Simulation summary

α-quartz SiO2 in P3221, F on O's site next to Mg on Si's site, charge 0, spin 1/2, about C1 symmetry, nucleus: F with 1 Si at 1.63 Å and 1 Mg at 1.95 Å, part of the defect, 2.98 Å from the atom with the most spin by DD-PBE0 on HSE06 geometries (remark: HSE06, which gave the structure, may spread the hole too far) => isotropic ¹⁹F hyperfine coupling a -2.21 MHz, axial ¹⁹F hyperfine coupling b (A∥ = a + 2b) 2.37 MHz, net spin on the atom (in its Voronoi cell) 0.000 electrons
ordered Hf0.5Zr0.5O2 in Pc, No. 7, F replacing O (FO), polar orthorhombic phase, Hf and Zr in alternate (001) planes, charge 0, spin 1/2, on the O site with 1 Hf and 2 Zr at a mean 2.11 Å, about C1 symmetry, nucleus: F with 2 Zr at 2.20 to 2.30 Å, 1 Hf at 2.23 Å and 1 O at 2.47 Å, part of the defect, 2.2 Å from the atom with the most spin by r2SCAN on HSE06 geometries (remark: in a test radical the isotropic part was over 25% off the all-electron value) => isotropic ¹⁹F hyperfine coupling a 5.49 MHz, axial ¹⁹F hyperfine coupling b (A∥ = a + 2b) 6.41 MHz
InGaZnO4 in P2/m, No. 10, interstitial F (F_{i}), Ga and Zn ordered in rows, charge +2, spin 3/2, about Cs symmetry, nucleus: F with 1 Ga at 1.92 Å and 2 Zn at 1.99 to 2.00 Å, part of the defect, 4.45 Å from the atom with the most spin by r2SCAN on HSE06 geometries (remark: in a test radical the isotropic part was over 25% off the all-electron value) => isotropic ¹⁹F hyperfine coupling a 6.62 MHz, axial ¹⁹F hyperfine coupling b (A∥ = a + 2b) -15.2 MHz
monoclinic HfO2, N–F complex (NO–FO), charge -1, spin 1/2, on the O site with 4 Hf at a mean 2.20 Å and the O site with 3 Hf at a mean 2.08 Å, about C1 symmetry, nucleus: F with 3 Hf at 2.17 to 2.29 Å, part of the defect, 2.17 Å from the atom with the most spin by HSE (remark: in a test radical the isotropic part was over 25% off the all-electron value) => isotropic ¹⁹F hyperfine coupling a 16.0 MHz, axial ¹⁹F hyperfine coupling b (A∥ = a + 2b) 6.23 MHz
rutile SnO2 in P42/mnm, No. 136, vacancy–F complex (VSn–FO), charge -2, spin 1/2, about C1 symmetry, nucleus: F with 2 Sn at 2.05 to 2.07 Å, part of the defect, 4.54 Å from the atom with the most spin by r2SCAN on HSE06 geometries (remark: in a test radical the isotropic part was over 25% off the all-electron value) => isotropic ¹⁹F hyperfine coupling a -0.23 MHz, axial ¹⁹F hyperfine coupling b (A∥ = a + 2b) 0.83 MHz
zinc-blende GaAs in F-43m, F on As's site, charge +1, spin 1/2, about Cs symmetry, nucleus: F with 2 Ga at 2.04 to 2.05 Å, part of the defect, 3.13 Å from the atom with the most spin by r2SCAN on HSE06 geometries (remark: this charge is never the stable one; in a test radical the isotropic part was over 25% off the all-electron value) => isotropic ¹⁹F hyperfine coupling a 485 MHz, axial ¹⁹F hyperfine coupling b (A∥ = a + 2b) 28.6 MHz
4H-SiC, F–O complex (F_{i}–O_{C}), 4H polytype, charge 0, spin 1/2, on the quasi-cubic site of C, about Cs symmetry, nucleus: F with 2 Si at 1.67 to 1.98 Å, part of the defect, 1.98 Å from the atom with the most spin by r2SCAN on HSE06 geometries (remark: in a test radical the isotropic part was over 25% off the all-electron value) => isotropic ¹⁹F hyperfine coupling a 468 MHz, axial ¹⁹F hyperfine coupling b (A∥ = a + 2b) 8.82 MHz
monoclinic ZrO2 in P21/c, No. 14, H–F complex (H_{i}–F_{i}), charge +1, spin 1/2, about C1 symmetry, nucleus: F with 2 O at 2.14 to 2.31 Å and 3 Zr at 2.25 to 2.47 Å, part of the defect, 2.14 Å from the atom with the most spin by r2SCAN on HSE06 geometries (remark: in a test radical the isotropic part was over 25% off the all-electron value) => isotropic ¹⁹F hyperfine coupling a 323 MHz, axial ¹⁹F hyperfine coupling b (A∥ = a + 2b) 158 MHz